{"compound": "Sr2Co2GaGe", "space_group": "P4mm", "method": "r²SCAN", "remark": "doubtful: it relaxed to a cell whose proportions differ from the given one's by over 8%", "DOS near EF (about ±0.2 eV) [states/eV per atom]": 0.706}